DFT results

bilayer of WSSe (Se-W-S from the bottom) on MoSSe (Se-Mo-S from the bottom) in AbA BaB stacking, sites labeled bottom to top, uppercase for anions and lowercase for cations, strained to the same lattice parameter / r²SCAN+rVV10 (remark: not checked against measurements) / interlayer spacing between the facing atomic planes: 3.188 Å / electrostatic potential step (vacuum above minus below): -1346.0 mV / interlayer shear mode of rigid layers: 17.4 cm-1 / interlayer breathing mode of rigid layers: 30.8 cm-1 / electron transfer from the lower layer to the upper: -3.37 ×10¹² cm⁻²